Calculated properties

- AgAuCl<sub>4</sub>, point defect Cl<sub>Au</sub><sup>0</sup> in a sheet, 36-atom supercell, referenced to the pure elements: r2SCAN+D3(BJ)-ATM (remark: doubtful: it includes the strain energy of another functional's geometry) defect formation energy 2.57 eV
- YPdZn4 [F-43m], Ta substituting for Y, 1 in 4: OFR2 density of states within about 0.4 eV of the Fermi level 0.432 states/eV per atom
- TaAu5 [P-62m], (10-10) surface, 12.8 Å film: r2SCAN+SOC density of states within about 0.2 eV of the Fermi level 0.575 states/eV per atom
- TiBi4 [C2/c]: HSE12s density of states within about 0.4 eV of the Fermi level 0.528 states/eV per atom
- Mg<sub>6</sub>IrZn [I4/mmm, #139], point defect Pt<sub>Ir</sub>, x_Pt = 20%: DFT-r2SCAN density of states within about 0.4 eV of the Fermi level 0.293 states/eV per atom
- InBi [P4/nmm, #129], point defect Zr<sub>In</sub>, substitution level 1/16: SOGGA (remark: doubtful: it includes the strain energy of another functional's geometry) substitution energy -0.07 eV
- CuGeAsS [R3m]: DFT-PBEsol density of states within about 0.4 eV of the Fermi level 0.117 states/eV per atom
- MgLaCu<sub>2</sub>Ga<sub>2</sub> [P-3m1, #164], (11-20) surface, 8.5 Å thick layer: DFT (LDA) (remark: doubtful: it includes the strain energy of another functional's geometry) surface energy 1.32 J/m²
- SnSi10C [Pm], P substituting for Si (site 10 of 10), 1 in 40: DFT-r2SCAN substitution energy -0.23 eV
- MgH<sub>2</sub>OCl<sub>2</sub> [Pnma, #62]: DFT-PBEsol calculated widest gap near the Fermi level 5.432 eV, calculated gap between filled and empty levels 5.432 eV
- Pt<sub>5</sub>Cu [P4/mmm, #123], point defect C<sub>i</sub><sup>0</sup>, periodic cell with 24 atoms: DFT-r2SCAN density of states within about 0.4 eV of the Fermi level 1.097 states/eV per atom
- YAuO2 [R-3m], neutral Y interstitial, 28-atom cell, from the pure elements: DFT (LDA) (remark: doubtful: it includes the strain energy of another functional's geometry) defect formation energy -2.50 eV
- SrRu<sub>2</sub>P<sub>2</sub> [I4/mmm, #139], point defect Ru<sub>P</sub><sup>0</sup>, periodic cell with 25 atoms: DFT-r2SCAN mean outward shift of the defect site's first shell of neighbours -0.096 Å, largest shift of a host atom 0.279 Å
- Ba2MgGe2O7 [P-421m], Cl substituting for O (next to 1 Ge), 1 in 14: DFT (LDA) (remark: doubtful: it includes the strain energy of another functional's geometry) substitution energy 3.17 eV
- HfPd<sub>4</sub>Au<sub>4</sub> [I4/mmm, #139], (001) surface, 3.9 Å thick layer: DFT-r2SCAN mean distance to the nearest neighbour 2.664 Å, distance between the film's outermost nuclei 1.966 Å, shortest distance between two atoms 2.545 Å
- NdZnAsO [P4/nmm, #129]: PBEsol+SOC density of states within about 0.2 eV of the Fermi level 1.380 states/eV per atom, largest spin moment on one atom 2.844 μB, largest orbital moment on one atom, in size 2.196 μB
- NbMoSn<sub>2</sub>S<sub>8</sub> [Pmm2, #25]: rVV10 density of states within about 0.4 eV of the Fermi level 0.510 states/eV per atom
- La<sub>3</sub>GaO [P4/mmm, #123]: DFT-r2SCAN lattice constant a 3.820 Å, lattice constant c 8.356 Å, density 6.841 g/cm³, mean distance to the nearest neighbour 2.638 Å, shortest distance between two atoms 2.422 Å
- K<sub>2</sub>Al<sub>2</sub>O<sub>3</sub>F<sub>2</sub> [C2/m, #12], point defect P<sub>O</sub> (4-fold site), substitution level 1/12: HSE03 calculated gap between filled and empty levels 1.798 eV, net spin moment of the cell 1 μB, largest spin moment on one atom 0.446 μB
- LiAuH<sub>2</sub> [R-3m, #166], (11-20) surface, 14.1 Å thick layer: DFT-PBEsol ionization potential 4.56 eV
- MgInSiN<sub>3</sub> [Cc, #9]: DFT-PBEsol mean electronic relative permittivity 5.323, long-wavelength refractive index (mean over directions) 2.307
- ZrRhAu [I4mm, #107]: DFT-PBEsol energy of formation -0.68 eV per atom
- Y2SSe2 [Immm], (010) surface, 5.6 Å film: DFT-HSE06 electron affinity 3.66 eV
- Al [R-3m], (11-20) surface, 11.4 Å film: DFT-r2SCAN (remark: doubtful) density of states within about 0.2 eV of the Fermi level 0.364 states/eV per atom
- Ti<sub>2</sub>IrO<sub>5</sub> [C2/m, #12]: DFT-r2SCAN density of states within about 0.4 eV of the Fermi level 0.300 states/eV per atom, spin polarisation near the Fermi level 82.00 %, largest spin moment on one atom 0.483 μB
- ordered AlP<sub>0.25</sub>As<sub>0.75</sub> [P3m1, #156]: DFT-PBEsol energy of formation -0.46 eV per atom
- MoVS<sub>3</sub>Se, two-dimensional structure: DFT-r2SCAN density of states within about 0.4 eV of the Fermi level 0.531 states/eV per atom
- Y<sub>4</sub>Pd<sub>3</sub>Ge [Pmm2, #25]: HISS density of states within about 0.4 eV of the Fermi level 0.522 states/eV per atom
- Sr<sub>3</sub>Lu<sub>4</sub>O<sub>9</sub> [R3, #146], point defect Lu<sub>Sr</sub><sup>0</sup> (site 1 of 3), 32-atom supercell, referenced to the pure elements: WC (remark: doubtful: it includes the strain energy of another functional's geometry) defect formation energy 1.25 eV
- IrNi [R-3m, #166], point defect Cu<sub>Ni</sub>, substitution level 1/16: mBEEF density of states within about 0.4 eV of the Fermi level 1.175 states/eV per atom
- CsK<sub>2</sub>Br<sub>3</sub> [P-3m1, #164], point defect V<sub>Br</sub><sup>0</sup> (next to 3 Cs and 3 K), periodic cell with 24 atoms: MVS net spin moment of the cell 1.041 μB, largest spin moment on one atom 0.013 μB
- Ta5W4Mo [P4/mmm], (101) surface, 12.6 Å film: r2SCAN+SOC density of states within about 0.2 eV of the Fermi level 0.682 states/eV per atom